Computed values

* amorphous indium gallium zinc oxide with an atomic ratio of In:Ga:Zn = 1:1:4, Zn atom (neighbours O at 1.89, 1.95, 2.09 and 2.14 Å; nearest metal Zn at 2.73 Å), melt-quench model no. 5, without defects: r2SCAN (remark: not checked against measurements; a learned potential made the glass) initial-state Zn 1s core-level binding energy shift relative to the Zn average in the defect-free film 0.34 eV
* amorphous indium gallium zinc oxide with an atomic ratio of In:Ga:Zn = 5:1:6, Zn atom (bonded to 4 O; 3.23 Å from the defect) at interstitial H (charge -1; as H on metal; nearest metals Zn at 1.6 Å, In at 2.0 Å, Zn at 2.4 Å, Zn at 2.6 Å and Zn at 3.2 Å): r2SCAN (remark: not checked against measurements; a learned potential made the glass; usually not the lowest form at this charge; includes a lasting rearrangement of the glass; without the cell's charged background, about 0.2 eV higher per unit of positive charge; with the core hole its sign may differ) initial-state Zn 1s core-level binding energy shift relative to the Zn average in the defect-free film -0.05 eV, Zn 1s binding energy shift without final-state effects, relative to the same atom in the absence of the defect 0.21 eV
* Ga-Zn-O in the amorphous phase (Ga:Zn at. ratio 1:2), Zn atom (bonded to 4 O; 3.62 Å from the defect) at interstitial H (charge -1; as H on metal; nearest metals Zn at 1.6 Å, Ga at 2.9 Å, Zn at 3.0 Å, Zn at 3.2 Å and Ga at 3.4 Å): r2SCAN (remark: not checked against measurements; a learned potential made the glass; usually not the lowest form at this charge; without the cell's charged background, about 0.2 eV higher per unit of positive charge; with the core hole its sign may differ) initial-state Zn 1s core-level binding energy shift relative to the Zn average in the defect-free film -0.06 eV, Zn 1s binding energy shift without final-state effects, relative to the same atom in the absence of the defect -0.04 eV
* amorphous InGaZnO4, Zn atom (neighbours O at 1.83, 1.86 and 1.91 Å; nearest metal Ga at 2.94 Å; 2.4 Å from the defect) at an O vacancy (charge +2; the missing O was bonded to 4 Zn; nearest metals Zn at 2.3 Å, Zn at 2.4 Å, Zn at 2.4 Å, Zn at 3.3 Å and Zn at 3.4 Å): r2SCAN (remark: not checked against measurements; a learned potential made the glass; without the cell's charged background, about 0.2 eV higher per unit of positive charge; with the core hole its sign may differ) initial-state Zn 1s core-level binding energy shift relative to the Zn average in the defect-free film 0.60 eV, Zn 1s binding energy shift without final-state effects, relative to the same atom in the absence of the defect 0.99 eV
* amorphous In-Ga-Zn oxide (In:Ga:Zn = 5:1:3), Zn atom (bonded to 4 O; to 5 O without the defect; 2.27 Å from the defect) at an O vacancy (charge +2; the missing O was bonded to 1 In and 3 Zn; nearest metals Zn at 2.2 Å, In at 2.2 Å, Zn at 2.3 Å, Zn at 2.3 Å and In at 2.8 Å): r2SCAN (remark: not checked against measurements; a learned potential made the glass; without the cell's charged background, about 0.2 eV higher per unit of positive charge; with the core hole its sign may differ) initial-state Zn 1s core-level binding energy shift relative to the Zn average in the defect-free film 0.22 eV, Zn 1s binding energy shift without final-state effects, relative to the same atom in the absence of the defect 0.21 eV
* amorphous In-Zn oxide (In:Zn = 1:5), Zn atom (bonded to 4 O; 3.51 Å from the defect) at an O vacancy (charge +2; the missing O was bonded to 1 In and 3 Zn; nearest metals Zn at 2.0 Å, Zn at 2.2 Å, Zn at 2.5 Å, In at 2.6 Å and In at 3.3 Å): r2SCAN (remark: not checked against measurements; a learned potential made the glass; without the cell's charged background, about 0.2 eV higher per unit of positive charge; with the core hole its sign may differ) initial-state Zn 1s core-level binding energy shift relative to the Zn average in the defect-free film 0.24 eV, Zn 1s binding energy shift without final-state effects, relative to the same atom in the absence of the defect 0.26 eV
* In-Zn-O in the amorphous phase (In:Zn at. ratio 1:1), Zn atom (bonded to 5 O; to 4 O without the defect; 3.13 Å from the defect) at an O vacancy (charge 0; the missing O was bonded to 2 In and 2 Zn; nearest metals In at 1.4 Å, Zn at 1.7 Å, In at 2.6 Å, Zn at 2.7 Å and Zn at 3.0 Å): r2SCAN (remark: not checked against measurements; a learned potential made the glass; it may ionize in a larger cell; with the core hole its sign may differ) initial-state Zn 1s core-level binding energy shift relative to the Zn average in the defect-free film 0.18 eV, Zn 1s binding energy shift without final-state effects, relative to the same atom in the absence of the defect 0.07 eV
* In-Zn-O in the amorphous phase (In:Zn at. ratio 1:3), Zn atom (bonded to 4 O; 3.94 Å from the defect) at two interstitial H from a split H2 (charge 0; as one H on metal and a hydroxyl; the metals nearest to either H are Zn at 1.6 Å, Zn at 1.7 Å, Zn at 2.5 Å, Zn at 2.5 Å and In at 2.7 Å): r2SCAN (remark: not checked against measurements; a learned potential made the glass; includes a lasting rearrangement of the glass; with the core hole its sign may differ) initial-state Zn 1s core-level binding energy shift relative to the Zn average in the defect-free film -0.20 eV, Zn 1s binding energy shift without final-state effects, relative to the same atom in the absence of the defect 0.12 eV
* Ga-Zn-O in the amorphous phase (Ga:Zn at. ratio 2:1), Zn atom (bonded to 4 O; 2.42 Å from the defect) at interstitial H (charge +1; as a hydroxyl; nearest metals Zn at 2.4 Å, Ga at 2.5 Å, Ga at 2.8 Å, Ga at 2.8 Å and Ga at 2.9 Å): r2SCAN (remark: not checked against measurements; a learned potential made the glass; includes a lasting rearrangement of the glass; without the cell's charged background, about 0.2 eV higher per unit of positive charge; with the core hole its sign may differ) initial-state Zn 1s core-level binding energy shift relative to the Zn average in the defect-free film 0.06 eV, Zn 1s binding energy shift without final-state effects, relative to the same atom in the absence of the defect 0.21 eV
* amorphous In-Ga-Zn oxide (In:Ga:Zn = 2:1:3), Zn atom (bonded to 4 O; 3.08 Å from the defect) at interstitial H (charge -1; as a hydroxyl; nearest metals Ga at 2.3 Å, Zn at 2.6 Å, Ga at 2.6 Å, In at 2.8 Å and In at 2.8 Å): r2SCAN (remark: not checked against measurements; a learned potential made the glass; metals trap two of the electrons, and in HSE06 such forms are almost never as stable as charge +1; includes a lasting rearrangement of the glass; without the cell's charged background, about 0.2 eV higher per unit of positive charge; with the core hole its sign may differ) initial-state Zn 1s core-level binding energy shift relative to the Zn average in the defect-free film -0.22 eV, Zn 1s binding energy shift without final-state effects, relative to the same atom in the absence of the defect -0.21 eV
* amorphous indium gallium zinc oxide with an atomic ratio of In:Ga:Zn = 1:3:6, Zn atom (bonded to 4 O; 2.81 Å from the defect) at an O vacancy holding one H (charge +1; as H on metal; the missing O was bonded to 4 Zn; nearest metals Zn at 1.8 Å, Zn at 2.1 Å, Zn at 2.7 Å, Zn at 2.8 Å and Ga at 3.5 Å): r2SCAN (remark: not checked against measurements; a learned potential made the glass; without the cell's charged background, about 0.2 eV higher per unit of positive charge; with the core hole its sign may differ) initial-state Zn 1s core-level binding energy shift relative to the Zn average in the defect-free film 0.38 eV, Zn 1s binding energy shift without final-state effects, relative to the same atom in the absence of the defect 0.59 eV
* amorphous In-Ga-Zn oxide (In:Ga:Zn = 1:1:2), Zn atom (bonded to 4 O; 1.97 Å from the defect) at an O vacancy (charge 0; the missing O was bonded to 1 In and 2 Zn; nearest metals Zn at 1.9 Å, Zn at 2.0 Å, Ga at 2.7 Å, In at 2.7 Å and Zn at 3.5 Å): r2SCAN (remark: not checked against measurements; a learned potential made the glass; with the core hole its sign may differ) initial-state Zn 1s core-level binding energy shift relative to the Zn average in the defect-free film 0.25 eV, Zn 1s binding energy shift without final-state effects, relative to the same atom in the absence of the defect 0.18 eV
* Ga-Zn-O in the amorphous phase (Ga:Zn at. ratio 1:5), Zn atom (bonded to 4 O; 3.26 Å from the defect) at interstitial H (charge -1; as H on metal; nearest metals Zn at 1.7 Å, Zn at 1.7 Å, Ga at 2.9 Å, Zn at 3.2 Å and Zn at 3.2 Å): r2SCAN (remark: not checked against measurements; a learned potential made the glass; usually not the lowest form at this charge; without the cell's charged background, about 0.2 eV higher per unit of positive charge; with the core hole its sign may differ) initial-state Zn 1s core-level binding energy shift relative to the Zn average in the defect-free film -0.03 eV, Zn 1s binding energy shift without final-state effects, relative to the same atom in the absence of the defect -0.01 eV
* amorphous In-Ga-Zn oxide (In:Ga:Zn = 2:3:1), Zn atom (bonded to 4 O; to 3 O without the defect; 2.38 Å from the defect) at interstitial H (charge -1; as a hydroxyl; nearest metals Zn at 2.4 Å, Zn at 2.5 Å, In at 2.6 Å, Ga at 2.9 Å and Ga at 3.3 Å): r2SCAN (remark: not checked against measurements; a learned potential made the glass; metals trap two of the electrons, and in HSE06 such forms are almost never as stable as charge +1; includes a lasting rearrangement of the glass; without the cell's charged background, about 0.2 eV higher per unit of positive charge; with the core hole its sign may differ) initial-state Zn 1s core-level binding energy shift relative to the Zn average in the defect-free film -0.83 eV, Zn 1s binding energy shift without final-state effects, relative to the same atom in the absence of the defect -0.95 eV
* Ga-Zn-O in the amorphous phase (Ga:Zn at. ratio 1:1), Zn atom (bonded to 4 O; 3.80 Å from the defect) at interstitial H (charge -1; as H on metal; nearest metals Zn at 1.6 Å, Zn at 1.8 Å, Ga at 3.1 Å, Ga at 3.2 Å and Zn at 3.3 Å): r2SCAN (remark: not checked against measurements; a learned potential made the glass; usually not the lowest form at this charge; without the cell's charged background, about 0.2 eV higher per unit of positive charge; with the core hole its sign may differ) initial-state Zn 1s core-level binding energy shift relative to the Zn average in the defect-free film -0.70 eV, Zn 1s binding energy shift without final-state effects, relative to the same atom in the absence of the defect 0.10 eV
* In-Zn-O in the amorphous phase (In:Zn at. ratio 1:2), Zn atom (bonded to 4 O; 2.83 Å from the defect) at an O vacancy holding two H (charge +2; as one H on metal and a hydroxyl; the missing O was bonded to 1 In and 3 Zn; nearest metals Zn at 1.9 Å, Zn at 2.0 Å, In at 2.2 Å, Zn at 2.2 Å and Zn at 2.8 Å): r2SCAN (remark: not checked against measurements; a learned potential made the glass; without the cell's charged background, about 0.2 eV higher per unit of positive charge; with the core hole its sign may differ) initial-state Zn 1s core-level binding energy shift relative to the Zn average in the defect-free film 0.21 eV, Zn 1s binding energy shift without final-state effects, relative to the same atom in the absence of the defect -0.17 eV
* amorphous In-Ga-Zn oxide (In:Ga:Zn = 2:1:2), Zn atom (bonded to 5 O; to 4 O without the defect; 3.91 Å from the defect) at interstitial H (charge -1; as H on metal; nearest metals Ga at 1.7 Å, In at 1.8 Å, Zn at 3.0 Å, In at 3.0 Å and Zn at 3.1 Å): r2SCAN (remark: not checked against measurements; a learned potential made the glass; usually not the lowest form at this charge; includes a lasting rearrangement of the glass; without the cell's charged background, about 0.2 eV higher per unit of positive charge; with the core hole its sign may differ) initial-state Zn 1s core-level binding energy shift relative to the Zn average in the defect-free film -0.14 eV, Zn 1s binding energy shift without final-state effects, relative to the same atom in the absence of the defect -0.34 eV
* amorphous indium gallium zinc oxide with an atomic ratio of In:Ga:Zn = 4:2:3, Zn atom (bonded to 5 O; 3.94 Å from the defect) at an O vacancy with one H 3.7 Å away (charge -1; as H on metal; the missing O was bonded to 1 In, 1 Ga and 2 Zn; the metals nearest to the vacant site are Zn at 1.6 Å, In at 2.0 Å, In at 2.2 Å, Zn at 2.3 Å and Ga at 3.0 Å): r2SCAN (remark: not checked against measurements; a learned potential made the glass; it may ionize in a larger cell; metals trap two of the electrons, and in HSE06 such forms are almost never as stable as charge +1; without the cell's charged background, about 0.2 eV higher per unit of positive charge; with the core hole its sign may differ) initial-state Zn 1s core-level binding energy shift relative to the Zn average in the defect-free film 0.02 eV, Zn 1s binding energy shift without final-state effects, relative to the same atom in the absence of the defect 0.00 eV
* amorphous indium gallium zinc oxide with an atomic ratio of In:Ga:Zn = 1:4:1, Zn atom (bonded to 4 O; to 5 O without the defect; 2.72 Å from the defect) at an O vacancy (charge 0; the missing O was bonded to 2 Ga and 1 Zn; nearest metals Ga at 1.5 Å, Ga at 1.6 Å, Zn at 2.7 Å, Ga at 3.0 Å and Ga at 3.5 Å): r2SCAN (remark: not checked against measurements; a learned potential made the glass; with the core hole its sign may differ) initial-state Zn 1s core-level binding energy shift relative to the Zn average in the defect-free film 0.67 eV, Zn 1s binding energy shift without final-state effects, relative to the same atom in the absence of the defect 0.98 eV